Mn2SiO6 [Pnnm, #58] was studied in r²SCAN+U, where its FM stabilisation energy against the most favourable competing order equals -18 meV per magnetic atom. Within DD-r²SCANH, B2O3 (boric oxide) [P3_2, #145] is found to have a smallest vertical gap relative to the band gap E_g, both from DD-r2SCANH of 0.00 eV. Within r²SCAN+DMFT at 600 K with a fixed double counting, paramagnetic, Mo3Fe2 [P4/m] (double counting: fixed, bands: r2scan, kelvin: 600) is found to have a DMFT-calculated electronic gap of the paramagnet of 0.0 eV. Cu2ZrO5 [Cc, #9] was studied in DFT-r2SCAN, where its ρ_calc equals 5.77 g/cc, its energy relative to competing phases equals 105 meV per atom and its cohesive energy E_c equals 5.15 eV per atom. Within r²SCAN+U+rVV10, FeGeF7 [Pnna] is found to have a total magnetic moment per atom of 0.00 μ_B/atom. Within RPBE, a (110)-oriented surface of fluorite-type PtGa2 [Fm-3m, #225] (remark: on (110), C next to Pt, H to Ga and Pt) is found to have an E_ads(dissociated CH4, adjacent fragments, RPBE) of 1.39 eV. Within DFT-r2SCAN, Ba4Mn2Ta2O11F [P4_2/mmc, #131] is found to have a ρ_calc of 7.34 g/cc, an energy relative to competing phases of 34 meV per atom and a cohesive energy E_c of 6.21 eV per atom. LaBiS3 [P21/m] was studied in r²SCAN+rVV10, where its computed VBM–CBM gap equals 1.60 eV. Mg3ScN3 [P6_3/mmc, #194] was studied in DFT-r2SCAN, where its total magnetic moment per atom equals 0.00 μ_B/atom. Within DFT-r2SCAN, the (110) surface of Sc2TiN3 [I4/mmm] is found to have a work function of 2.41 eV. Zr3Sb2O10 [P-1] was studied in DFT-r2SCAN, where its volume equals 12.5 Å³ per atom. Within r²SCAN+U, montroseite vanadium(III) oxyhydroxide is found to have a volume of 8.8 Å³ per atom. Nd2Tb4O8(O2) [P-1] was studied in DFT-r2SCAN, where its ρ_calc equals 7.91 g/cc and its energy relative to competing phases equals 58 meV per atom. Within r²SCAN+U, CdFe4V2O12 [R3m] is found to have a bulk modulus B_0 of 142 GPa. Within DFT-r2SCAN, BaLaSbO5 [C2/m, #12] (nonmagnetic calculation) is found to have a ρ_calc of 6.31 g/cc and a cohesive energy E_c of 5.57 eV per atom. A (001)-oriented surface of Zr6MnRu3Al2O2 [Imm2, #44] was studied in DFT-r2SCAN, where its surface energy γ equals 2.10 J/m^2.